Calculated properties

Q: What does r²SCAN+rVV10 give for a substrate-free ZrO2 film 2 cation layers thick, cut parallel to the (-111) plane of the monoclinic P21/c crystal (bare surfaces) (remark: not checked against measurements)?
A: The σ_surf along the 6.76 Å cell vector (tension-positive convention) is 3.59 N/m, the surface stress perpendicular to the 6.76 Å cell edge (tensile positive) is 2.34 N/m and the shear surface stress along the 6.76 Å cell edge (absolute value) is 0.00 N/m.